Computed values

- Hf3TiCr2Si4 (space group Amm2): HSE06 volume 15 Å^3/atom
- COTe (space group R3m): PET-OMat-S+D3(BJ) (machine-learned potential) (remark: without LO-TO splitting) highest phonon wavenumber at q = 0 (without LO–TO splitting) 1952 cm^-1
- Ti$_{4}$FeAl$_{5}$ (space group P4/mmm): MACE-MPA-0 (machine-learned potential) volume 15 Å^3/atom
- selenium dioxide (space group Pmc2$_{1}$), +2% biaxial strain in the (010) plane: LDA calculated energy gap 3.4 eV
- Sr3Li2Zn2As4 (space group P-3m1): PET-MAD-S 1.6 (machine-learned potential) G$_{Hill}$ 33.02 GPa, polycrystalline Young's modulus (Hill) 80.61 GPa, stiffness matrix element C11 102.5 GPa, stiffness matrix element C12 20.69 GPa, stiffness matrix element C13 26.36 GPa, stiffness matrix element C33 82.25 GPa
- NbW$_{3}$S$_{7}$Se (space group P3m1), at 4 GPa: rev-vdW-DF2 volume 17 Å^3/atom
- CdZn$_{4}$S$_{2}$Se$_{3}$ (space group Imm2): PBEsol (remark: doubtful) ε$_{s}$ 10
- L12 FePd$_{3}$, at 2.5 GPa: r2SCAN-L DOS within ~0.2 eV of E$_{F}$ 0.778 states/eV per atom, spin polarization ratio near the Fermi energy -55.02 %, maximum site-projected spin moment 3.315 Bohr magnetons; vs experimental value: FePd3 (Cu3Au type, Pm-3m) at ambient pressure: ordered moment 2.86 μB (for Fe)
- Pd$_{4}$Cu$_{3}$Sn$_{2}$ (space group C2/m), +2% biaxial strain in the (100) plane, other dimensions held: HISS calculated energy gap 0.0 eV
- CaZrN2 (space group I41/amd): HSE12s calculated minimum direct band gap 1.056 eV
- BaCaAl$_{2}$O$_{5}$ (space group Cm): rigid-ion Morse (force field) lowest optical phonon frequency at Γ (imaginary shown as negative) -114.9 cm^-1
- YCuSi (space group P6$_{3}$/mmc): HSE06 bulk elastic modulus 97 GPa
- Sc$_{4}$Ir$_{2}$Tl (space group R$\bar{3}$m): PET-OMAD-S (machine-learned potential) bulk elastic modulus 112 GPa
- KGaTe$_{2}$ (space group I$\bar{4}$2d): PBEsol ΔH$_{f}$ -0.6 eV/atom
- Hf$_{5}$AgIn$_{4}$ (space group P4/mmm): PET-OMat-S (machine-learned potential) ΔH$_{f}$ -0.1 eV/atom
- BaRuO$_{4}$ (space group I4$_{1}$/a): HSE06 (remark: not the ground state) total magnetic moment per atom 0.3 μB per atom
- nickel oxide (space group Fm$\bar{3}$m), +0.8% biaxial strain in the (001) plane: revTPSS (remark: not the ground state) total magnetic moment per atom 1.0 μB per atom
- Ta$_{2}$MnRu$_{3}$ (space group P4/mmm): AM05+SOC total magnetic moment per atom 0.7 μB per atom
- NaCdF$_{3}$ (space group Pm$\bar{3}$m): PET-MAD-S 1.6+D3(BJ) (machine-learned potential) bulk elastic modulus 68 GPa
- Co$_{5}$CuAl$_{4}$ (space group P4/mmm), at 10 GPa: r²SCAN ΔV/V -5.105 %
- InNi$_{8}$CuSn$_{2}$ (space group P3m1): MACE-MPA-0 (machine-learned potential) (remark: without LO-TO splitting) highest phonon wavenumber at q = 0 (without LO–TO splitting) 214 cm^-1
- Ti$_{5}$Cr (space group Cmmm): EV93 DOS within ~0.2 eV of E$_{F}$ 1.227 states/eV per atom
- AuAg$_{2}$Sn$_{4}$ (space group C2/m): PBEsol volume 23 Å^3/atom
- K$_{2}$PdMg$_{2}$Cl$_{8}$ (space group C2/m): PBEsol (remark: doubtful) m$_{h}$* (harmonic average over directions) 3.709 m_e
- TlLi2BiCl6 (space group R-3), at 1 GPa: HSE06 volume 28 Å^3/atom
- InNi$_{4}$ (space group Immm), spins ferromagnetic: BLYP total magnetic moment per atom 0.2 μB per atom
- MgHg4Zn3S8 (space group P3m1): PET-MAD-S 1.6 (machine-learned potential) stiffness matrix element C44 16.30 GPa, Poisson's ratio from the Hill-averaged bulk and shear moduli 0.360, longitudinal wave velocity of the polycrystalline aggregate 3.870 km s⁻¹, transverse sound velocity v$_{t}$ of the polycrystalline aggregate 1.808 km s⁻¹, Debye temperature from elastic wave velocities 212.9 K
- HoCo3B2 (space group P6/mmm): MACE-MPA-0 (machine-learned potential) ΔH$_{f}$ -0.5 eV/atom
- MgCdAgInS$_{4}$ (space group Cm): PBEsol volume 24 Å^3/atom
- NiCrSb$_{2}$ (space group P6$_{3}$/mmc), on the lattice of NiWSb2: PBEsol total magnetic moment per atom 0.6 μB per atom
- MnCo (space group Pm$\bar{3}$m), +3% uniaxial strain along [001]: PBEsol M$_{orb}$ for the most magnetic atomic species 0.014 Bohr magnetons, strain-induced change in total energy 6.472 meV atom⁻¹, longitudinal stress in uniaxial tension (+) or compression (−) 6.142 GPa
- ordered ZrAs$_{0.25}$P$_{0.75}$ (space group Pm$\bar{3}$m): r²SCAN (remark: without LO-TO splitting) highest phonon wavenumber at q = 0 (without LO–TO splitting) 317 cm^-1